Simulation summary

According to transition-state theory on HSE06-D3(BJ)//r2SCAN+rVV10, the reaction O-H* + HfCp(OMe)3 → O-Hf(OMe)3* + CpH (HfCp(OMe)3 = (cyclopentadienyl)trimethoxohafnium) on amorphous SiO2 with 4.1 OH/nm² (1.45 nm² cell, gas at 10 Pa) (remark: r2SCAN+rVV10 missed its lab check on sticking probabilities; one patch of a glass that a learned potential made; the adsorbed and transition states count from slightly different forms of the surface; the reference surface relaxed to a lower form; the slab has a lower form; with estimated vibrations) has a log10(r_net / s⁻¹) per site at 150 °C, competing reactions neglected of -3.4, a log10(r_net / s⁻¹) per site at 250 °C, competing reactions neglected of -3.7, a log10(r_net / s⁻¹) per site at 350 °C, competing reactions neglected of -4.0 and a log10(r_net / s⁻¹) per site at 450 °C, competing reactions neglected of -4.2.